DFT results

- ordered Hf<sub>0.5</sub>Ti<sub>0.5</sub>S<sub>2</sub> (space group Pmmn, no. 59), at 5 GPa: PBE a 4.220 Å, cell length b 4.271 Å, unit cell dimension c 12.30 Å, theoretical density 5.314 g cm⁻³, ⟨d<sub>NN</sub>⟩ 2.454 Å, ⟨d⟩ from the S site to its 2 NNs 2.455 Å
- ordered InSb<sub>0.25</sub>As<sub>0.75</sub> (space group Pmm2, no. 25): LDA theoretical density 5.832 g cm⁻³, ⟨d<sub>NN</sub>⟩ 2.628 Å, a 4.328 Å, cell length b 8.664 Å, unit cell dimension c 6.118 Å, ⟨d⟩ from the Sb site to its 4 NNs 2.753 Å